Calculated properties

GaAs (F-43m), recoiling As atom, bonded to 4 Ga, 144-atom cell at 0 K, kicked along [0.32 -0.48 1], 26° from pointing at a bonded neighbour, on a line that passes 1.1 Å from the Ga atom 2.2 Å ahead, one trajectory after a recoil of 17.2 eV
functional: r2SCAN molecular dynamics
distance of the struck atom from its site (at 59.69 fs): 2.18 Å
distance of the struck atom from its site (at 90.6 fs): 2.72 Å
distance of the struck atom from its site (at 137.38 fs): 2.73 Å
distance of the struck atom from its site (at 204.88 fs): 2.47 Å
distance of the struck atom from its site (at 302.38 fs): 2.28 Å
distance of the struck atom from its site (at 452.38 fs): 2.18 Å